Within DFT (r2SCAN), the complex formed by Ge at the Ga position and In at the Ga position (Ge_Ga–In_Ga) in GaN (gallium(III) nitride) (charge +1) (remark: such values missed their lab check, which had only other elements) is found to have a ΔEB(Ga 2p) relative to the perfect crystal (initial state, mean of 2 atoms 3.6 Å from the defect centre) of 0.48 eV, a ΔEB(Ga 2p) relative to the perfect crystal (initial state, mean of 4 atoms 4.2 Å from the defect centre) of 0.48 eV and a defect-induced change in the 2p binding energy of one gallium atom 4.8 Å from the center of the defect (initial-state model, relative to the perfect crystal) of 0.44 eV. The complex formed by Ga at the Si position and Mg at the Si position (Ga_Si–Mg_Si) in α-quartz silicon dioxide (charge -1) was studied in DFT (r2SCAN) (remark: such values missed their lab check), where its defect-induced change in the 1s binding energy of one oxygen atom 1.2 Å from the center of the defect (initial-state model, relative to the perfect crystal) equals 0.97 eV, its defect-induced change in the 1s binding energy of one oxygen atom 2.1 Å from the center of the defect (initial-state model, relative to the perfect crystal) equals 1.29 eV, its O 1s binding energy shift from the defect-free crystal in the initial-state approximation, for one atom 2.3 Å from the defect centre (lower value of 2 site types at this distance) equals -2.76 eV, its initial-state ΔEB(O 1s) w.r.t. perfect crystal (one atom at r = 2.3 Å from defect center, higher-valued of 2 site types at this r) equals -1.25 eV, its defect-induced change in the 1s binding energy of one oxygen atom 2.4 Å from the center of the defect (initial-state model, relative to the perfect crystal) equals -1.45 eV and its O 1s binding energy shift from the defect-free crystal in the initial-state approximation, for one atom 3.1 Å from the defect centre (lower value of 2 site types at this distance) equals -2.72 eV. Within r²SCAN+rVV10, the band of the Ge-O stretch of OH bonded to Ge (3 modes per cell) at the reacting site before the step O-H* + Hf(NEtMe)4 → O-Hf(NEtMe)3* + HNEtMe on OH/H-terminated Ge(100)-(2×1) (one of each per dimer, all OH on the same side of the dimer row) (1.3 nm² cell) is found to have a ν̃_harm of the band's lowest-wavenumber component of 641 cm-1 and an ω_harm (highest mode of the band) of 663 cm-1. Vacancy-mediated migration of Fe in ZrN (zirconium mononitride) (space group Fm-3m, no. 225) (on Zr's site, paired with a vacancy of Zr) was studied in RPBE on r²SCAN geometries (remark: not checked against measurements), where its solute–vacancy binding energy (positive = attractive) equals 0.04 eV. subsurface interstitial N under the Nb(110) surface (1.6 N atoms/nm², most stable site up to 2.15 Å deep) was studied in rev-vdW-DF2, where its maximum host-atom displacement equals 0.60 Å and its host deformation energy equals 0.92 eV. Within HSE06 on r²SCAN+rVV10 geometries, wurtzite AlN alloyed with Mg and Si at 16.7% and 16.7% of the cation sites, respectively ((0001) film at +1% biaxial strain, one quasi-random Al32Mg8Si8N48 cell, uniform polarization reversal through the layered hexagonal structure) (remark: not checked against measurements) is found to have an activation barrier for ferroelectric switching of 364.0 meV per formula unit. the P21/c monoclinic phase of Hf0.25Zr0.75O2 with Ga dopants at 6.25% of cation sites and charge-neutralizing O vacancies at 1.56% of sites (stress-free, one quasi-random Zr23Hf7Ga2O63 cell) was studied in DFT (r2SCAN) (remark: not checked against measurements), where its smallest pseudocubic lattice constant equals 5.145 Å, its pseudocubic lattice parameter bpc, with apc ≤ bpc ≤ cpc equals 5.179 Å and its maximum pseudocubic lattice parameter equals 5.332 Å. Within r²SCAN molecular dynamics, the recoil ejection of Hf from the surface of S-substituted monoclinic HfO2(-111) (6.9 S/nm² on O sites, starting from the bare surface) (kick along the outward normal to the Hf atom, which has 5 Hf-S bonds to the surface and lies 1.21 Å below the highest atom, 1.31 nm² cell at 0 K, one trajectory after a recoil of 16.09 eV) is found to have a HfS3 desorption angle, measured from the normal as it comes clear of 21 deg, a lateral center-of-mass kinetic energy of HfS3 upon detachment from the surface of 0.15 eV, a rotation-vibration kinetic energy of the HfS3 fragment as it breaks free of the surface of 1.44 eV, an instantaneous kinetic energy of the substrate atoms as the HfS3 breaks clear of 0.58 eV and a largest slab-atom displacement at the moment the ejected HfS3 comes clear of 0.71 Å.